Computed values

[r2SCAN shifted to the HSE06 gap] Ba2Pt3O8 (space group #166): calculated blueshift of the absorption onset from the bandgap = 1.03 eV, threshold energy for direct absorption of 10 per micrometer = 4.48 eV, direct absorption coefficient at 589 nm = 0.00 per μm, ideal solar cell efficiency η (thickness L = 0.5 μm, direct absorption) = 10.0 %
[DFT (r2SCAN)] MgZrIr2 (space group #123): ħω_p = 3.39 eV, RMS Fermi velocity = 6.19 ×10⁵ m/s, ρ0λ product = 30.0 ×10⁻¹⁶ Ω m², lowest free-carrier plasma energy = 3.07 eV, largest intraband plasma frequency = 3.96 eV, best-axis ρλ = 19.5 ×10⁻¹⁶ Ω m²
[DFT (r2SCAN)] ZrGe (space group Cmcm): real part ε1 of the complex permittivity for 633 nm light = 3.8, imaginary part of the dielectric function at 633 nm = 19
[hybrid DFT (HSE06)] C7H2BrCl2N (space group #14): calculated bandgap = 4.24 eV
[r2SCAN+rVV10 shifted to the HSE06 gap] CsCuZrBr6 (space group #5): threshold energy for direct absorption of 1 per micrometer = 3.08 eV, calculated blueshift of the absorption onset from the bandgap = 0.02 eV, threshold energy for direct absorption of 10 per micrometer = 3.17 eV, direct absorption coefficient at 589 nm = 0.00 per μm, ideal solar cell efficiency η (thickness L = 0.5 μm, direct absorption) = 3.7 %
[r2SCAN shifted to the HSE06 gap] Ga10Si2O19 (space group #36): threshold energy for direct absorption of 1 per micrometer = 4.68 eV, calculated blueshift of the absorption onset from the bandgap = 0.53 eV, threshold energy for direct absorption of 10 per micrometer = 5.94 eV, direct absorption coefficient at 589 nm = 0.00 per μm, ideal solar cell efficiency η (thickness L = 0.5 μm, direct absorption) = 0.0 %
[r2SCAN+U] Sr2CoF6 (space group #14): shear modulus G = 22.3 GPa, Young's modulus = 57.2 GPa, transverse contraction ratio = 0.28, mass density = 4.37 g cm⁻³, K = 37.0 GPa, universal anisotropy index A^U = 1.6
[DFT (r2SCAN)] Nb3AuGa (space group #198): Bader partial charge averaged over Nb sites = 0.57 e, Bader partial charge averaged over Au sites = -1.51 e, Bader partial charge averaged over Ga sites = -0.20 e
[DFT (r2SCAN)] RbSc(SeO3)2 (space group #186): mh* (ab plane) = 5.0 m₀, effective hole mass along the crystallographic c axis = 2.0 m₀
[r2SCAN+rVV10] YSe3 (space group #5): stiffness coefficient c11 = 58.7 GPa, stiffness coefficient c12 = 18.9 GPa, stiffness coefficient c13 = 20.0 GPa, stiffness coefficient c22 = 87.8 GPa, stiffness coefficient c23 = 16.1 GPa, stiffness coefficient c33 = 65.1 GPa
[DFT (r2SCAN)] DyCo2Ge2 (space group I4/mmm): real part ε1 of the complex permittivity for 633 nm light = 2.1, imaginary part of the dielectric function at 633 nm = 14
[DFT (r2SCAN)] ZrRh2 (space group #62): stiffness coefficient c11 = 319 GPa, stiffness coefficient c12 = 156 GPa, stiffness coefficient c13 = 137 GPa, stiffness coefficient c22 = 262 GPa, stiffness coefficient c23 = 183 GPa, stiffness coefficient c33 = 291 GPa